Calculations on the (100) surface of Nb3O4N2 (P42/n) with r2SCAN yield a surface energy of 0.66 J/m2.

Calculations on the (1-10) surface plane of Cs₄Ga₂(NH₂)(OH)₂F₇ (P1, No. 1) with r2SCAN yield a surface energy of 0.24 J/m2.

Calculations on the (103) surface of CuMg2AlTe4 (I-4) with r²SCAN+rVV10 yield a surface energy of 0.58 J/m2.

With r²SCAN+rVV10, we obtain for the (10-10) surface of AcBr3 (P63/m) a surface energy of 0.25 J/m2.

With r²SCAN+rVV10, we obtain for the (4-3-11) surface of LiAuSc6I12 (R-3) a surface energy of 0.32 J/m2.

Calculations on the (110) surface plane of Ba₂Al₈S₁₃ (Pm, No. 6) with r2SCAN yield a surface energy of 0.52 J/m2.

Calculations on the (001) surface plane of K₃Gd₃O₅NH (Cmc2₁, No. 36) with r2SCAN (remark: may be polar) yield a surface energy of 0.61 J/m2.

Calculations on the (111) surface of Co2TiSi (Fm-3m) with r2SCAN yield a surface energy of 2.75 J/m2.

With r2SCAN, we obtain for the (0001) surface plane of Al₃GeS₂ (P3m1, No. 156) a surface energy of 0.03 J/m2.

With r²SCAN+rVV10, we obtain for the (0001) surface of ZnGaAsTe (P-3m1) a surface energy of 0.15 J/m2.

Calculations on the (010) surface plane of Gd₇HfV₇SiO₃₂ (Cm, No. 8) with r2SCAN yield a surface energy of 0.66 J/m2.

With r2SCAN, we obtain for the (001) surface plane of CaIr₂Si₂ (P4/nmm, No. 129) a surface energy of 1.44 J/m2.

With r2SCAN, we obtain for the (310) surface plane of PbMg₃Ti₄O₁₂ (Im-3, No. 204) (remark: perhaps lowered by a distortion) a surface energy of 1.18 J/m2.

With r2SCAN, we obtain for the (110) surface plane of Ag₁₅Cd₄O₂₀ (P4/m, No. 83) (remark: perhaps lowered by a distortion) a surface energy of 0.52 J/m2.

With r²SCAN+rVV10, we obtain for the (102) surface plane of LiMgBeInTe₄ (I-4, No. 82) a surface energy of 0.47 J/m2.

With r2SCAN, we obtain for the (101) surface plane of chalcopyrite CuGaTe₂ a surface energy of 0.43 J/m2.